Calculated properties

r2SCAN molecular dynamics gives a recoiling Ge atom in ordered Si0.5Ge0.5 (space group F-43m) (bonded to 4 Si, 144-atom cell at 0 K, kicked along [0.75 0.4 1], 54° from pointing at a bonded neighbour, on a line that passes 1.3 Å from the Ge atom 3.7 Å ahead, one trajectory after a recoil of 24.8 eV) a recoil atom kinetic energy after 59.01 fs of 8.34 eV, a recoil atom kinetic energy after 88.58 fs of 6.65 eV, a recoil atom kinetic energy after 132.72 fs of 0.33 eV, a recoil atom kinetic energy after 199.98 fs of 0.14 eV, a recoil atom kinetic energy after 295.57 fs of 0.40 eV and a recoil atom kinetic energy after 444.6 fs of 0.62 eV.
r2SCAN molecular dynamics gives a recoiling N atom in aluminum nitride (space group P63mc) (wurtzite structure, bonded to 4 Al, 192-atom cell at 0 K, kicked about 3° off [10-10], 59° from pointing at a bonded neighbour, on a line that passes 0.5 Å from the Al atom 3.6 Å ahead, one trajectory after a recoil of 15.7 eV) a recoil atom kinetic energy after 2.29 fs of 14.72 eV, a recoil atom kinetic energy after 3.83 fs of 13.39 eV, a recoil atom kinetic energy after 5.39 fs of 11.87 eV, a recoil atom kinetic energy after 7.88 fs of 9.62 eV, a recoil atom kinetic energy after 11.59 fs of 6.48 eV and a recoil atom kinetic energy after 17.26 fs of 2.97 eV.
r2SCAN molecular dynamics gives a recoiling O atom in silicon dioxide (α-quartz structure, bonded to 2 Si, 180-atom cell at 0 K, kicked along [-0.78 1 -0.22 -0.16], 89° from pointing at a bonded neighbour, on a line that passes 0.8 Å from the O atom 3.5 Å ahead, one trajectory after a recoil of 13.1 eV) a recoil atom kinetic energy after 2.68 fs of 12.56 eV, a recoil atom kinetic energy after 4.48 fs of 11.62 eV, a recoil atom kinetic energy after 6.29 fs of 10.32 eV, a recoil atom kinetic energy after 8.17 fs of 8.80 eV, a recoil atom kinetic energy after 12.3 fs of 5.59 eV and a recoil atom kinetic energy after 18.78 fs of 2.25 eV.
r2SCAN molecular dynamics predicts that a recoiling O atom in aluminium oxide (corundum structure, bonded to 4 Al, 190-atom cell at 0 K, kicked about 3° off [11-20], 24° from pointing at a bonded neighbour, on a line that passes 0.2 Å from the O atom 4.8 Å ahead, one trajectory after a recoil of 42.8 eV) has a recoil atom kinetic energy after 28.74 fs of 3.30 eV, a recoil atom kinetic energy after 42.77 fs of 0.31 eV, a recoil atom kinetic energy after 61.84 fs of 0.26 eV, a recoil atom kinetic energy after 94.38 fs of 0.29 eV, a recoil atom kinetic energy after 138.94 fs of 0.16 eV and a recoil atom kinetic energy after 210.92 fs of 0.16 eV.
r2SCAN molecular dynamics gives a recoiling Si atom in silicon carbide (space group P63mc) (4H polytype, on one of the polytype's inequivalent sites, bonded to 4 C, 192-atom cell at 0 K, kicked along [0.71 0.07 -0.78 1], 22° from pointing at a bonded neighbour, on a line that passes 0.7 Å from the C atom 1.8 Å ahead, one trajectory after a recoil of 67.5 eV) a recoil atom kinetic energy after 3.67 fs of 53.50 eV, a recoil atom kinetic energy after 5.32 fs of 38.34 eV, a recoil atom kinetic energy after 7.17 fs of 29.42 eV, a recoil atom kinetic energy after 11.22 fs of 23.04 eV, a recoil atom kinetic energy after 16.64 fs of 18.79 eV and a recoil atom kinetic energy after 24.56 fs of 4.64 eV.
r2SCAN molecular dynamics gives a recoiling N atom in Si3N4 (β-Si3N4 structure, off the threefold axes, bonded to 3 Si, 182-atom cell at 0 K, kicked along [0.1 -0.05 -0.05 1], 38° from pointing at a bonded neighbour, on a line that passes 1.1 Å from the Si atom 1.4 Å ahead, one trajectory after a recoil of 20.6 eV) a recoil atom kinetic energy after 292.77 fs of 0.08 eV.
r2SCAN molecular dynamics gives a recoiling O atom in magnesia (space group Fm-3m) (bonded to 6 Mg, 184-atom cell at 0 K, kicked about 3° off [111], 53° from pointing at a bonded neighbour, on a line that passes 0.2 Å from the Mg atom 3.6 Å ahead, one trajectory after a recoil of 67.5 eV) a recoil atom kinetic energy after 313.99 fs of 0.13 eV.
r2SCAN molecular dynamics predicts that a recoiling As atom in gallium(III) arsenide (space group F-43m) (bonded to 4 Ga, 144-atom cell at 0 K, kicked along [0.32 -0.48 1], 26° from pointing at a bonded neighbour, on a line that passes 1.1 Å from the Ga atom 2.2 Å ahead, one trajectory after a recoil of 17.2 eV) has a recoil atom kinetic energy after 677.38 fs of 0.19 eV and a recoil atom kinetic energy after 1012.48 fs of 0.41 eV.
r2SCAN molecular dynamics gives a recoiling Hf atom in hafnium dioxide (monoclinic baddeleyite structure, axes a < b < c, β = 99°, bonded to 7 O, 192-atom cell at 0 K, kicked along [1 0.27 -0.19], 39° from pointing at a bonded neighbour, on a line that passes 0.9 Å from the O atom 4.3 Å ahead, one trajectory after a recoil of 11.9 eV) (remark: may be off, as a trajectory didn't conserve energy well) a recoil atom kinetic energy after 93.45 fs of 0.41 eV, a recoil atom kinetic energy after 138.45 fs of 0.22 eV, a recoil atom kinetic energy after 205.95 fs of 1.69 eV, a recoil atom kinetic energy after 310.94 fs of 0.05 eV, a recoil atom kinetic energy after 464.69 fs of 0.05 eV and a recoil atom kinetic energy after 693.43 fs of 0.02 eV.